Calculations on Hf$_{2}$Ta (P-3m1) with DFT-PBE yield a formation energy of 0.18 eV atom⁻¹.

With DFT-PBE, we obtain for SnGeSi14 (Amm2) a calculated band gap E$_{g}$ of 0.42 eV.